{"formula": "ordered In1.5Ga0.5O3", "sg": "R3, No. 146", "xc": "r²SCAN+D4", "remark": "doubtful: it includes the strain energy of another functional's geometry", "formation energy [eV per atom]": -1.90}